First-principles data

Task: estimate the DFT-r2SCAN result for La₅Ru₃Zn₂ (I2₁3).
Answer: ε_2 at 3 eV excluding the intraband (Drude) term 18 and ε_2 at 5 eV excluding the intraband (Drude) term 7.5

Task: estimate the DFT-r2SCAN result for Y₆SbP₄ (Cmcm).
Answer: d(log moment)/d(log volume) -0.05 and inverse volume compressibility 78.3 GPa

Q: What does r2SCAN+rVV10 give for PbIn₂PaBr₈ (P2/m)?
A: The electron DOS effective mass is 6.0 m₀, the effective DOS N_c (T = 300 K) is 3.7e+20 per cm³, the energy difference from the first conduction band to the next with the same spin is 0.00 eV, the exchange splitting between the conduction band minima of the two spin channels is 0.32 eV, the hole DOS mass m_dh is 18 m₀ and the valence-band effective DOS at 300 K is 1.9e+21 per cm³.

Q: What does r2SCAN+rVV10 give for K₂PdBr₂Cl₂ (Cmmm)?
A: The average K Bader charge is 0.85 e, the average Pd Bader charge is 0.53 e, the average Br Bader charge is -0.52 e and the average Cl Bader charge is -0.61 e.

Q: What does r2SCAN+U give for Rb₇GdFe₆O₂(PO₄)₈ (P1̄)?
A: The magnetic moment per atom is 0.12 μ_B/atom.

Task: estimate the r2SCAN+U result for LaCu₃Rh₄O₁₂ (Im3̄).
Answer: Cu–O nearest-neighbor distance 1.95 Å, Rh–O nearest-neighbor distance 2.00 Å and La–O nearest-neighbor distance 2.64 Å

Q: What does DFT-r2SCAN give for ScTi₂NbN₄ (P2/m)?
A: The elastic constant C11 is 517 GPa, the elastic constant C12 is 159 GPa, the elastic constant C13 is 175 GPa, the elastic constant C22 is 507 GPa, the elastic constant C23 is 174 GPa and the elastic constant C33 is 496 GPa.

Q: What does DFT-HSE06 give for Eu₃Ga₂As₄ (C2/c)?
A: The computed energy gap is 0.55 eV.

Task: estimate the DFT-r2SCAN result for Ba₂Mg₄InGe₃ (P4̄m2).
Answer: free-carrier plasma frequency 3.67 eV, RMS Fermi velocity 6.56 ×10⁵ m/s, bulk resistivity × electron mean free path 30.3 ×10⁻¹⁶ Ω m², minimum plasma frequency 0.85 eV, plasma frequency along the direction where it is highest 4.45 eV and ρλ product along the best axis 21.3 ×10⁻¹⁶ Ω m²

Task: estimate the r2SCAN+rVV10 result for TlMgNpBr₆ (P3̄1c).
Answer: Np spin moment magnitude (with SOC) 3.63 μ_B and total spin moment (SOC included) 3.88 μB per formula unit

Q: What does DFT-r2SCAN give for antiperovskite Nd₃AlC?
A: The CIE L* is 77, the a* is -4, the b* value is -2 and the C* is 4.

Q: What does DFT-r2SCAN give for Ni₂Ga₂Ge (P3̄m1)?
A: The reflectance at 450 nm is 49 %, the reflectance at 550 nm is 52 %, the reflectance at 633 nm is 56 % and the reflectance at 650 nm is 57 %.

Task: estimate the GW (G0W0 from r2SCAN) result for CuMgInTe₃ (Cm).
Answer: QP renormalization factor Z_VBM 0.72 and quasi-particle pole strength at the conduction band bottom 0.78

Task: estimate the r2SCAN + spin-orbit coupling result for ZnInGaO4 (Cmcm).
Answer: spin splitting ΔE_VB 0.00 meV, valence-band spin-splitting strength α_v 0.00 eV Å, energy separation of the spin-split conduction bands 0.00 meV and conduction band spin splitting parameter α_c 0.00 eV Å

Q: What does r2SCAN+rVV10 give for CsHoS₂ (P6₃/mmc) (remark: 4f levels left out)?
A: The dE_g/dP is -38.6 meV/GPa, the computed band-gap deformation potential dE_g/d ln V is 1.88 eV and the inverse volume compressibility is 48.7 GPa.

Task: estimate the DFT-r2SCAN result for LaMg₈Pd₄ (I4/mmm).
Answer: bare Drude plasma energy 3.67 eV, lowest principal unscreened plasma frequency 3.15 eV, ħω of the lowest plasmon 10.53 eV, plasmonic FOM (−Re ε/Im ε) at 633 nm 1.1, fraction of incident sunlight absorbed by an opaque specimen 27 % and luminous transmittance of a 10 nm thick film 37 %

Task: estimate the DFT-r2SCAN result for TbNiIn₂ (Cmcm).
Answer: bare Drude plasma energy 3.68 eV, lowest principal unscreened plasma frequency 3.13 eV, ħω of the lowest plasmon 12.80 eV, plasmonic FOM (−Re ε/Im ε) at 633 nm 0.02, fraction of incident sunlight absorbed by an opaque specimen 45 % and luminous transmittance of a 10 nm thick film 26 %

Q: What does DFT-r2SCAN give for Na3Ce2TiS6 (C2/m)?
A: The electron mass 12° off the a-axis is 2.7 m₀, the electron effective mass in a direction tilted 12 degrees from the perpendicular to the ab plane is 4.0 m₀ and the electron effective mass along b is 5.8 m₀.

Task: estimate the DFT-r2SCAN result for Ca3Ni2Sn2 (Pbcm).
Answer: Ni–Sn nearest-neighbor distance 2.59 Å, Ca–Ni nearest-neighbor distance 2.88 Å and Ca–Sn nearest-neighbor distance 3.08 Å

Q: What does r2SCAN+U give for Na4PuMo4O16 (I41/a)?
A: The E_form is -2.28 eV per atom.

Q: What does DFT-r2SCAN give for MgTiCu₄Al₂ (P4/mmm)?
A: The Cu–Al nearest-neighbor distance is 2.57 Å, the Ti–Cu nearest-neighbor distance is 2.57 Å and the Mg–Cu nearest-neighbor distance is 2.64 Å.

Q: What does DFT-r2SCAN give for Ti₅CrRh₄ (P4/mmm)?
A: The ρλ along the worst axis is 47.0 ×10⁻¹⁶ Ω m².

Q: What does DFT-r2SCAN give for NaIF₆ (R3̄)?
A: The basal-plane hole effective mass is 22 m₀ and the c-axis hole mass m_h,c is 10 m₀.

Q: What does r2SCAN+rVV10 give for C22H42N4NiO6 (P-1)?
A: The effective mass of electrons is 17.00 m₀.

Task: estimate the DFT-r2SCAN result for Fe₂RhPt (P4/mmm).
Answer: average volume per atom 13.5 A^3/atom

Q: What does r2SCAN+U give for CuMo₂O₇ (P2/c)?
A: The Mo–O nearest-neighbor distance is 1.72 Å and the Cu–O nearest-neighbor distance is 1.91 Å.

Task: estimate the DFT-r2SCAN result for LiNiPaSe₃ (P2₁/m).
Answer: Ni–Se nearest-neighbor distance 2.37 Å, Li–Se nearest-neighbor distance 2.68 Å and Pa–Se nearest-neighbor distance 2.84 Å

Task: estimate the r2SCAN shifted to the HSE06 gap result for FrInH₄ (I4₁/amd).
Answer: long-wavelength limit of the optical refractive index n_∞ 1.71, optical dielectric constant 2.91, real part of the complex refractive index at 589 nm 1.74, optical anisotropy Δn in the long-wavelength limit 0.006, birefringence at a wavelength of 589 nm 0.007 and V_d 28

Task: estimate the r2SCAN+rVV10 result for Cu₃NbTe₃S (R3m).
Answer: number of electrons in occupied 3d states per Cu atom 9.7, copper 3d band centre (filled states only, valence band top at zero) -2.67 eV, number of electrons in occupied 4d states per Nb atom 4.3, niobium 4d band centre (filled states only, valence band top at zero) -3.06 eV, number of electrons in occupied 5s states per Te atom 1.8 and tellurium 5s band centre (filled states only, valence band top at zero) -11.47 eV

Task: estimate the DFT-r2SCAN result for Ti₈Bi₂Te (C2/m).
Answer: elastic constant C44 67.2 GPa, elastic constant C55 58.8 GPa, elastic constant C66 28.4 GPa, elastic constant C15 4.4 GPa, elastic constant C25 13.0 GPa and elastic constant C35 -10.2 GPa

Q: What does DFT-r2SCAN give for Sr₂Rh₃Ge₂ (Pmma)?
A: The ε_2 at 3 eV excluding the intraband (Drude) term is 10 and the ε_2 at 5 eV excluding the intraband (Drude) term is 4.5.

Task: estimate the DFT-r2SCAN result for Y₄Ru₂Pd (R3̄m).
Answer: elastic constant C11 128 GPa, elastic constant C12 68.3 GPa, elastic constant C13 76.8 GPa, elastic constant C33 112 GPa, elastic constant C44 48.9 GPa and elastic constant C14 19.1 GPa